Computed values

Q: What does r2SCAN+rVV10 give for a (201)-oriented orthorhombic CaP₄Th₃ surface [No. 65]?
A: The work function is 2.97 eV.

Task: estimate the DFT-r2SCAN result for the (0001) surface of NbGe2 [P6222].
Answer: work function 4.30 eV

Q: What does DFT-r2SCAN give for a (202̄1)-oriented trigonal Ag₃In₂ surface [No. 164]?
A: The work function is 4.20 eV.

When PtSi (Pnma) is measured, the work function is 4.97 eV.
Task: estimate the DFT-r2SCAN result for a (111)-oriented MnP-type PtSi surface.
Answer: work function 5.14 eV

Task: estimate the DFT-r2SCAN result for a (110)-oriented A15 AuTa₃ surface.
Answer: work function 4.44 eV

Task: estimate the DFT-r2SCAN result for a (112)-oriented tetragonal Ag₂CeSi₂ surface [No. 139].
Answer: work function 4.10 eV

Task: estimate the DFT-r2SCAN result for a (010)-oriented orthorhombic In₂IrLa surface [No. 57].
Answer: work function 3.12 eV

Task: estimate the DFT-r2SCAN result for a (110)-oriented orthorhombic Nb₅Ti surface [No. 65].
Answer: work function 3.82 eV

Task: estimate the DFT-r2SCAN result for a (112)-oriented tetragonal MnMo₅ surface [No. 123].
Answer: work function 3.81 eV

Q: What does r2SCAN+rVV10 give for the (010) surface of BaRh [Cmcm]?
A: The work function is 2.27 eV.

Task: estimate the DFT-r2SCAN result for a (203̄)-oriented monoclinic Pd₁₃Te₂ surface [No. 12].
Answer: work function 4.96 eV

Task: estimate the DFT-r2SCAN result for a (101̄4)-oriented rhombohedral Co₂FeSc surface [No. 166].
Answer: work function 3.49 eV

Task: estimate the DFT-r2SCAN result for a (120)-oriented orthorhombic Dy₁₁In₉Ni₄ surface [No. 65] (no spin).
Answer: work function 3.63 eV

Q: What does DFT-r2SCAN give for the (210) surface of NdRhCu [Pnma]?
A: The work function is 3.52 eV.

Experimentally, C2SiTi3 (P63/mmc) has a work function of 5.07 eV.
Q: What does r2SCAN+rVV10 give for a (101̄0)-oriented hexagonal C₂SiTi₃ surface [No. 194]?
A: The work function is 4.06 eV.

Task: estimate the DFT-r2SCAN result for a (321)-oriented A15 AuV₃ surface [No. 223].
Answer: work function 3.95 eV

Task: estimate the DFT-r2SCAN result for a (100)-oriented orthorhombic Ag₄Ga₄Sr₃ surface [No. 71].
Answer: work function 3.59 eV

Task: estimate the r2SCAN+rVV10 result for a (101̄0)-oriented hexagonal BLiSi surface [No. 186].
Answer: work function 2.40 eV

Q: What does DFT-PBEsol give for a (301)-oriented tetragonal Ga₂MgY₂ surface [No. 127]?
A: The work function is 3.60 eV.

Q: What does DFT-r2SCAN give for a (001)-oriented orthorhombic Au₃BaCd₂ surface [No. 62]?
A: The work function is 3.56 eV.

Q: What does DFT-r2SCAN give for a (101̄0)-oriented hexagonal Al₆CoGa₂ surface [No. 189] (no spin)?
A: The work function is 4.31 eV.

Q: What does DFT-r2SCAN give for a (101̄1)-oriented rhombohedral CsMo₆Se₇ surface [No. 148]?
A: The work function is 4.46 eV.

Task: estimate the DFT-r2SCAN result for the (31-1) surface of Ti2V2C3 [C2/m].
Answer: work function 4.14 eV

Q: What does DFT-r2SCAN give for a (001)-oriented orthorhombic C₂Nb₂Zr surface [No. 71]?
A: The work function is 2.56 eV.